Computed values

H diffusing inward at the Al-terminated γ-TiAl(110) surface, indices of the four-atom cell, the most weakly bound atom of an adsorbed layer of 10.2 H atoms/nm² (7 per cell), with the others left on the surface, from its most stable site up to 2.15 Å deep to that 2.15 to 5 Å deep, no tunneling by RPBE + harmonic transition-state theory on rescaled rev-vdW-DF2 geometries and vibrations (remark: not checked against measurements) → log10 of the rate coefficient in 1/s at 200 °C 7.7, log10 of the rate coefficient in 1/s at 300 °C 8.5, log10 of the rate coefficient in 1/s at 400 °C 9.2
outward diffusion of Cl at the Ti(0001) surface, 1.9 Cl atoms/nm², from its most stable site up to 2.15 Å deep to that on the surface by r2SCAN+rVV10 + harmonic transition-state theory on rescaled rev-vdW-DF2 geometries and vibrations (remark: not checked against measurements; magnetic, but relaxed without spin) → log10 of the rate coefficient in 1/s at 200 °C 11.0, log10 of the rate coefficient in 1/s at 300 °C 11.3, log10 of the rate coefficient in 1/s at 400 °C 11.6
diffusion of subsurface Cl toward the Si/Ti-terminated Ti5Si3(0001) surface, 2.1 Cl atoms/nm², from the most stable subsurface site within 2.15 Å of the surface to the most stable surface site by BEEF-vdW + harmonic transition-state theory on rescaled rev-vdW-DF2 geometries and vibrations (remark: not checked against measurements; run without spin, though it may be magnetic) → log10 of the rate coefficient in 1/s at 200 °C -5.0, log10 of the rate coefficient in 1/s at 300 °C -1.9, log10 of the rate coefficient in 1/s at 400 °C 0.3
inward H diffusion at stepped Ru(10-15), 10 H per cell (9.9 nm⁻²), the most weakly adsorbed one diffusing from its most stable surface site to the most stable site within 2.15 Å depth while the others stay on the surface, no tunneling by RPBE + harmonic transition-state theory on rescaled rev-vdW-DF2 geometries and vibrations (remark: not checked against measurements) → log10 of the rate coefficient in 1/s at 200 °C 1.0, log10 of the rate coefficient in 1/s at 300 °C 3.1, log10 of the rate coefficient in 1/s at 400 °C 4.6
glassy SiO_x at x = 1.5 (Si44O66 structural model), reaction Si-O + H2 → Si-H + H-O of one molecule with one Si-O bond, for a representative 1.62 Å Si–O bond, attacked Si coordinated by 3 O and 1 Si, leaving O by 2 Si, Si–O–Si angle 148° by transition-state theory on r2SCAN+rVV10 (remark: not checked against measurements; the glass is a bond-switching model; may be several orders of magnitude too high; no tunnelling or back reaction) → log10 of the rate constant in s⁻¹ from the pre-reaction complex at 25 °C -34.1, log10(r/s⁻¹) for the per-bond rate r at 25 °C and an equilibrium gas pressure of 1 bar -39.4
amorphous HfAl2O5, reaction Al-O + H2 → Al-H + H-O of one molecule with one Al-O bond, at one 1.66 Å bond picked for a low transition state, with the attacked Al bonded to 4 O, and the leaving O to 2 Al at an angle of 139° to the bond by transition-state theory on r2SCAN+rVV10 (remark: not checked against measurements; a learned potential made the glass; other bonds change too; may be several orders of magnitude too high; the search is unsure in glasses with a metal; the attacked bond doesn't fully break; no tunnelling or back reaction) → log10 of the rate constant in s⁻¹ from the pre-reaction complex at 25 °C -1.5, log10(r/s⁻¹) for the per-bond rate r at 25 °C and an equilibrium gas pressure of 1 bar -18.4
outward B diffusion at W(100), 1.2 B atoms/nm², from the most stable subsurface site within 2.15 Å of the surface to the most stable surface site by RPBE + harmonic transition-state theory on rescaled rev-vdW-DF2 geometries and vibrations (remark: not checked against measurements; a host atom moved far off its site; the saddle leads to a state with a displaced host atom) → log10 of the rate coefficient in 1/s at 200 °C 5.7, log10 of the rate coefficient in 1/s at 300 °C 7.1, log10 of the rate coefficient in 1/s at 400 °C 8.0
vitreous HfSiO4, reaction Si-O + NH3 → Si-NH2 + H-O of one molecule with one Si-O bond, one typical bond, r = 1.62 Å, θ(Si–O–Si) = 138°, nearest neighbors of attacked Si: 4 O, of leaving O: 2 Si by transition-state theory on r2SCAN+rVV10 (remark: not checked against measurements; a learned potential made the glass; other bonds change too; may be several orders of magnitude too high; the search is unsure in glasses with a metal; includes the molecule's move from another atom, where it may react more easily; no tunnelling or back reaction) → log10 of the rate constant in s⁻¹ from the pre-reaction complex at 25 °C -24.3